First-principles data

At the DFT (r2SCAN) level, ordered Cd0.75Zn0.25S0.75Se0.25 in P3m1, no. 156 shows a formation enthalpy of -0.81 eV per atom.